Crystal; Symmetry; System; Theory; mh* (harmonic average over directions) [m_0]
tetragonal O6 Pb2 Sn1 Ti1; P4mm; +3.6% biaxial strain in (110), no Poisson relaxation; PBE; 0.716
S1 Sb8 Se6 Te5; -; nanosheet, under an in-plane biaxial strain of +1%; PBE; 0.254